Simulation summary

| Compound | Case | Method | Remark | ⁷⁵As isotropic hyperfine coupling constant a_iso [MHz] | ⁷⁵As anisotropic hyperfine constant b (A∥ = a + 2b) [MHz] |
|---|---|---|---|---|---|
| zincblende GaAs | Ga vacancy (VGa), charge -1, spin 1, about C3v symmetry, nucleus: As with 4 Ga at 2.45 to 2.47 Å, 4.12 Å from the atom with the most spin, mean of 3 alike | DD-PBE0 on HSE06 geometries | probably depends on the cell's size; the isotropic part lacks core polarization | 4.01 | 5.92 |